LDA+SOC predicts that WMoS3Se (P3m1) (ε_[0001] = -3%, uniaxial) has a calculated band gap E_g of 0.4 eV.